Zn2IrBa [Cmcm] by r²SCAN => net magnetization 0.00 μB per atom
Hg2GeO4 [Fddd] by r²SCAN => net magnetization 0.00 μB per atom
Pt12Th [R-3m] by r²SCAN => net magnetization 0.00 μB per atom
CsSi21As3 [P-31m] by r²SCAN => net magnetization 0.00 μB per atom
ReZnBiO6 [P21212] by r²SCAN => net magnetization 0.00 μB per atom
ZrO2 [C2/m] by r²SCAN => net magnetization 0.00 μB per atom
Pd2NaB2 [Fddd] by r²SCAN => net magnetization 0.00 μB per atom
HfTi2VO6 [R3] by r²SCAN => net magnetization 0.10 μB per atom